1. the reaction Al(iPr-amd)(C2H5)2* → Al(iPr-amd)(C2H5)* + C2H5* on Al-terminated NiAl(100), iPr-amd: N,N'-diisopropylacetamidinate: rev-vdW-DF2 (remark: this method missed its lab check; a bond is so stretched that an adsorbate may be little more than its pieces) energy barrier for the surface reaction from the adsorbed initial state 0.32 eV